Calculated properties

(0001)-oriented wurtzite AlN between short-circuited oxygen-terminated IrO2(100) electrodes, 8 cation planes thick, rutile IrO2 strained to fit the film, single domain, at the interface that the polarization points away from by r²SCAN+rVV10 (remark: not checked against measurements; an electrode reconstructed; an interface reacted) -> areal density of N(film)–O(electrode) contacts 1.2 per nm², shortest N(film)–O(electrode) distance 1.49 Å, average N(film)–O(electrode) contact distance 1.49 Å, areal density of Al(film)–O(electrode) contacts 13.2 per nm², shortest Al(film)–O(electrode) distance 1.75 Å, average Al(film)–O(electrode) contact distance 1.81 Å